* Al2Ag2La(100) slab [No. 129], 11.0 Å thin film: PBEsol electron work function 3.85 eV
* In3RhIr2Mg3(10-10) slab [No. 189], 13.2 Å thin film: SCAN+rVV10 electron work function 4.26 eV
* KRb2As(11-20) slab [No. 194], 14.6 Å thin film: PBEsol electron work function 2.45 eV
* Zn5Cu4Pd(110) slab [No. 123], 8.3 Å thin film: PBEsol (remark: doubtful: the cells may differ in a second way, such as a distortion that only some of them made, so their differences needn't come from the stated change) electron work function 4.74 eV
* Pd5Mo(010) slab [No. 65], 17.4 Å thin film: LDA electron work function 4.84 eV
* Co2Si3(0001) slab [No. 164], 13.9 Å thin film: PBEsol+SOC electron work function 4.68 eV
* Al2Ni3(100) slab [No. 43], 4.2 Å thin film: PBEsol electron work function 4.75 eV
* GaAuZr, (11-20)-oriented slab, ~9 Å thick: LDA electron work function 4.42 eV
* Au3PdHf2(110) slab [No. 99], 9.9 Å thin film: r2SCAN electron work function 4.57 eV
* RhFe4Ti5(110) slab [No. 123], 6.2 Å thin film: PBEsol electron work function 4.56 eV
* Pd2Mg4Ca(001) slab [No. 136], 11.0 Å thin film: SCAN+rVV10 electron work function 3.83 eV
* Ga5Sr(11-20) slab [No. 191], 4.6 Å thin film: HSEsol electron work function 3.85 eV
* Al5CuIr4(110) slab [No. 123], 6.3 Å thin film: HSE06 electron work function 5.02 eV
* CuMoTi2(110) slab [No. 123], 8.9 Å thin film: LDA electron work function 4.27 eV
* ZnMo2(10-10) slab [No. 164], 7.7 Å thin film: LDA electron work function 4.26 eV
* Al4AgNi3(110) slab [No. 123], 6.1 Å thin film: r2SCAN electron work function 4.79 eV
* MnP-type iron monoarsenide(001) slab [No. 62], 8.9 Å thin film: HSEsol (remark: not the ground state; doubtful) electron work function 4.89 eV
* MgZrZn2 [Fm-3m], (110) surface, 20.7 Å film: r2SCAN electron work function 4.37 eV
* Rh3MgCa2, (10-10)-oriented slab, thickness: approx. 10 Å, indexing: ordered cell, substitution: La for outermost Ca: HSE06 electron work function 2.70 eV
* Nb2AuC [R3m], (11-20) surface, 9.4 Å film: r2SCAN electron work function 3.43 eV
* Cu2AgLa8(010) slab [No. 12], 7.7 Å thin film: r2SCAN electron work function 2.90 eV
* VNi2Ge, (010) film, about 8 Å thick (on the ordered crystal's own axes), with Pt for the outermost Ni: rev-vdW-DF2 electron work function 4.96 eV
* Sn2InTe4(110) slab [No. 122], 7.4 Å thin film: HSE06 electron work function 4.87 eV
* MgSc2Ge2 [P4/mbm], (100) surface, 13.9 Å film: LDA electron work function 3.37 eV